When La₄Mg₄N₄SO₃ (Cm) (+1.5% biaxial strain parallel to (001)) is calculated with r2SCAN, the calculated band gap is 1.17 eV.
When Ag₃Rh₃Ni₆Al₄ intermetallic (Cm) is calculated with LDA, the density of states within about 0.4 eV of the Fermi level is 0.903 states/eV per atom.
When the rubidium magnesium mercury fluoride Rb₂MgHgF₆ (Fm3̄m) is calculated with HSE06, the formation energy is -2.73 eV per atom.
When the yttrium gallium oxide Y₆Ga₂O (Fm3̄m) is calculated with r2SCAN, the calculated band gap is 0.00 eV.
We ran HSE06 on Si2H2Cl4 (P21/c) (at 6 GPa) and found that its calculated smallest direct gap is 5.540 eV.
When Ga₃BN₂P₂ (P3m1) (at 12 GPa) is calculated with r2SCAN, the volume is 13.0 Å³ per atom.
When Sc₅Ag₄Zn intermetallic (P4/mmm) is calculated with PBEsol, the bulk modulus is 90 GPa.
We ran r2SCAN on the manganese niobium boride Mn₂NbB₄ (Immm) and found that its magnetic moment is 0.63 μB per atom.
We ran r2SCAN on the cesium sodium zinc fluoride Cs₂NaZnF₆ (Fm3̄m) (-1% biaxial strain parallel to (111)) (remark: doubtful: the average over energy may be far from the value at the Fermi level itself, and can even change the other way) and found that its density of states within about 0.2 eV of the Fermi level is 0.903 states/eV per atom.
We ran sX-LDA on the thallium nickel fluoride TlNiF₃ (Pm3̄m) (same cell size and shape as TlPdF₃) and found that its magnetic moment is 0.40 μB per atom. When unstrained TlNiF3 (6H, P63/mmc) is measured, the saturation moment per atom is 0.084 μB (77 K).
When TaMo₂ intermetallic (Fd3̄m) is calculated with MACE-MPA-0 (machine-learned potential), the longitudinal speed of sound in a polycrystal is 4.986 km/s, the transverse speed of sound in a polycrystal is 2.232 km/s and the elastic Debye temperature is 293.3 K.
When CuPbSbTe₃ (P2₁/m) (same cell size and shape as BaCuSbTe₃) is calculated with HSE06, the mean distance to the nearest neighbour is 2.849 Å and the mean distance from the Pb site to its 10 nearest neighbours is 3.502 Å.